Simulation summary

Compound & Symmetry & Case & Functional & Remark & Result \\
\hline
ordered Hf0.5Zr0.5NiAl & P-62m, no. 189 & - & GGA-PBE & - & mean density of states in a window of roughly ±0.4 eV centred on E_F 0.523 states/eV per atom \\
HfTiCSi & Pmn21 & O substituting for C, 25% O & GGA-PBEsol & - & mean density of states in a window of roughly ±0.4 eV centred on E_F 0.489 states/eV per atom \\
ordered MoS0.25Se0.25Te1.5 & - & neutral Te on the Mo site (Te_Mo) (next to 2 Mo, 1 Se and 5 Te) in a sheet, 24-atom supercell & GGA-PBEsol & - & mean density of states in a window of roughly ±0.4 eV centred on E_F 0.411 states/eV per atom \\
Ti2Cu12AlNi & Fmm2, no. 42 & - & SCAN & - & mean density of states in a window of roughly ±0.4 eV centred on E_F 0.552 states/eV per atom \\
Fe2Co3Ni3 & P-4m2 & Al substituting for Co (next to 4 Co, 4 Fe and 4 Ni), 16.7% Al & TPSS & - & mean density of states in a window of roughly ±0.4 eV centred on E_F 0.805 states/eV per atom; spin polarization around the Fermi energy -47.32 %; total spin moment per cell 21.43 μ_B; largest single-site spin moment (m_max) 2.745 μ_B \\
MoW2Al & Imm2, no. 44 & - & r²SCAN & - & mean density of states in a window of roughly ±0.4 eV centred on E_F 0.590 states/eV per atom; Mo3Al–W3Al mixing energy (Immm endmembers as reference) 6.327 meV atom⁻¹ \\
TaMoSe2Te2 & P3m1, no. 156 & neutral Te on the Se site (Te_Se) (next to 3 Mo), 24-atom supercell & r2SCAN+rVV10 & - & mean density of states in a window of roughly ±0.4 eV centred on E_F 0.413 states/eV per atom \\
Hf2MoWO10 & Cm & - & LAK & doubtful: the average over energy may be far from the value at the Fermi level itself, and can even change the other way & mean density of states in a window of roughly ±0.4 eV centred on E_F 0.006 states/eV per atom \\